| compound | case | theory | remark | result |
|---|---|---|---|---|
| melt-quenched amorphous InGaZnO4 (quench rate 270 K/ps) | Ga atom (bonded to 5 O; to 4 O without the defect; 2.95 Å from the defect) at interstitial H (charge -1; as a hydroxyl; nearest metals Zn at 2.6 Å, In at 2.7 Å, In at 2.7 Å, In at 2.7 Å and In at 2.9 Å) | DFT-r2SCAN | such values missed their lab check; a learned potential made the glass; it may ionize in a larger cell; metals trap two of the electrons, and in HSE06 such forms are almost never as stable as charge +1; the sign means little, as η is near 1 | ⁷¹Ga quadrupolar coupling constant C_Q -15.9 MHz; asymmetry ηQ of the quadrupole coupling tensor 0.95 |
| amorphous mixed oxide of indium, gallium and zinc in the atomic proportions 1:1:4 | O atom (bonded to 1 In, 1 Ga and 2 Zn; 3.25 Å from the defect) at an O vacancy (charge 0; the missing O was bonded to 4 Zn; nearest metals Zn at 1.5 Å, Zn at 1.8 Å, Zn at 1.9 Å, Zn at 2.8 Å and Zn at 3.3 Å) | DFT-r2SCAN | not checked against measurements; a learned potential made the glass; with the core hole its sign may differ | O 1s binding energy shift without final-state effects, relative to the O average in the defect-free film 0.25 eV; O 1s binding energy shift without final-state effects, relative to the same atom in the absence of the defect 0.09 eV |
| amorphous Ga-Zn oxide (Ga:Zn = 1:5) | Zn atom (bonded to 4 O; 3.58 Å from the defect) at interstitial H (charge +1; as a hydroxyl; nearest metals Ga at 2.3 Å, Zn at 2.6 Å, Ga at 2.7 Å, Zn at 2.9 Å and Zn at 3.1 Å) | DFT-r2SCAN | not checked against measurements; a learned potential made the glass; without the cell's charged background, about 0.2 eV higher per unit of positive charge; with the core hole its sign may differ | Zn 1s binding energy shift without final-state effects, relative to the Zn average in the defect-free film -0.70 eV; Zn 1s binding energy shift without final-state effects, relative to the same atom in the absence of the defect 0.15 eV |
| reaction CN* → C* + N* on Si-terminated PtSi(011) (axes b < a < c) | - | harmonic transition-state theory on r2SCAN+rVV10//rev-vdW-DF2 | the same calculation in rev-vdW-DF2 missed its lab check on barriers; the surface itself rearranges; a much lower path may exist | log10 of the forward rate coefficient in s⁻¹ at 200 °C -29.2; log10 of the forward rate coefficient in s⁻¹ at 300 °C -22.1; log10 of the forward rate coefficient in s⁻¹ at 400 °C -17.1; lg(k_rev/s⁻¹) at 300 °C, site-normalised, unit coverages 1.5 |
| TiCp adsorbed on Si/Ti-terminated C54-TiSi2(131) (axes a < b < c) | - | rev-vdW-DF2 | - | Bader charge on the adsorbate (net) 0.60 e; work function change upon adsorption at one adsorbate per 1.11 nm² -0.36 eV; ω_max of the adsorbate (harmonic) 3146 cm^-1 |
| Si2H6 adsorbed on AlN(0001), with NH2 on three in four of the top Al atoms and NH3 on the rest | coverage 1.00 per nm², intact | ωB97M-V//r2SCAN+rVV10 | not checked against measurements; the slab has an unscreened polarization field | energy of adsorption, negative when adsorption is favorable -0.38 eV |
| Ru at the Σ13 (510)[001] STGB in fcc Cu | solute at its minimum-energy site, area per solute 0.98 nm² | DFT-r2SCAN | - | shortest Ru–Cu interatomic distance involving the solute 2.63 Å; Bader charge of the Ru solute -0.02 e; Hirshfeld-partitioned magnetic moment of solute Ru 1.38 μ_B; Voronoi cell volume of the Ru solute 14.8 Å^3 |
| gas-phase electron-impact dissociative ionization e + TeOF4 → TeOF3⁺ + F + 2e | - | r2SCAN-D4//ωB97X-D3(BJ) | not checked against measurements; a ground state's spin is unsure | 0 K thermochemical limit for the reaction 14.28 eV |
| gas-phase ion-pair formation e⁻ + SeH(NHMe) → SeH⁻ + NHMe⁺ (rearranged) + e⁻ | - | PBE0-D3(BJ)//ωB97X-D3(BJ) | not checked against measurements | 0 K thermochemical limit for the reaction 6.15 eV |
| Si(111), with one H on each top Si atom | reaction Si-H* + MgCp2 → Si-Mg(C5H5)* + CpH (ligand exchange on a hydrogen-ended surface), 1.15 nm² cell | r2SCAN+rVV10 | not checked against measurements | transition-state energy above the adsorbed reactants 1.47 eV; transition-state energy relative to the separated reactants 1.10 eV; activation barrier for the reverse reaction, starting from the adsorbed products 0.78 eV; overall Ea (max. rise from any state to a later state, incl. desorption) 1.47 eV |
| Gd-doped polar orthorhombic HfO2 (Pca2₁) with Gd on 6.25% of cation sites and charge-compensating vacancies on 1.56% of O sites | (111) thin film under 0% epitaxial strain, equal biaxial, one Hf30Gd2O63 SQS supercell, single-domain, Cartesian 1 along the longest lattice vector of the polar cell, 3 along +P with fluorite as the zero of polarization | r2SCAN+rVV10 | not checked against measurements | piezoelectric coefficient e33 -1.37 C/m2; piezoelectric coefficient e31 -1.40 C/m2; piezoelectric coefficient e32 -1.43 C/m2; piezoelectric coefficient e15 -0.20 C/m2; piezoelectric coefficient e24 0.61 C/m2 |
| Mo (110) surface, no adsorbates | etch step CH3F(g) → CH3 (on 3 Mo) + F (on 3 Mo) (CH3F breaking its C-F bond), A = 1.12 nm² per surface cell | rev-vdW-DF2//r2SCAN+rVV10 | not checked against measurements | transition-state energy relative to the separated reactants 0.43 eV; reverse activation barrier, Ea,rev 3.00 eV |
| ZrSi2 as a non-crystalline solid | melt-and-quench method | LDA on PBEsol geometries | a learned potential made the glass | DOS at EF 0.45 states/(eV atom); energy above the Cmcm crystal 0.310 eV/atom |
| anatase TiO2:Si (3 Si_Ti per 8 f.u.) | single SQS, zero stress, space group P2, ideal anatase axes with a ≤ b, single domain at 0 K and constant strain | DFT (LDA) | the same calculation in r2SCAN+rVV10 missed its lab check | isotropic average of the static dielectric tensor 24.0; a-axis static dielectric constant 25.2; static εr along b 25.2; static relative permittivity along the c axis 21.6 |
| α-Al2O3(0001), hydroxylated, 15.3 bridging OH groups/nm² | reaction O-H* + SiMe3(NMe2) → O-SiMe3* + HNMe2 (first ligand exchange), lateral cell area of 1.37 nm² | r2SCAN+rVV10 | this method missed its lab check on barriers; a higher saddle may lie on the way; a lower path may exist; includes a rearrangement after desorption; no saddle was found; the by-product is still bonded | effective energy barrier including the desorption step (largest climb from any state to any later state) 2.01 eV |
| anatase-phase TiO2 in which 1 Pb and 2 Ta replace Ti atoms in a cell of 8 formula units | relaxed to zero stress, lowest-energy configuration sampled, SG P2 | r2SCAN+rVV10 | not checked against measurements | maximum atomic displacement of O relative to its ideal position 0.83 Å |